Within DFT-r2SCAN, a primary Al recoil in AlSb (#216) (E_PKA = 24.8 eV, single run, coordination 4 Sb, 144-atom box, 0 K, recoil angle ≈3° to [-1-1-1] and 68° to a PKA-to-neighbor bond vector, impact parameter b = 2.3 Å for Sb 4.6 Å ahead) (remark: not checked against measurements) is found to have an excess potential energy ΔE_pot over the pristine lattice at the trajectory's highest-energy snapshot of 20.85 eV.

Within HSE06 on r2SCAN geometries, a primary W recoil in WS2 (2H, bonded to 6 S, 150-atom periodic cell, 0 K, lattice optimised with r2SCAN+rVV10, four-index PKA direction [0.69 0.31 -1 -0.51], 31° from the closest bond, path 1.2 Å from the S atom lying 2.1 Å ahead, E_R = 17.2 eV (single run)) (remark: not checked against measurements) is found to have an excess potential energy ΔE_pot over the pristine lattice at the trajectory's highest-energy snapshot of 15.06 eV.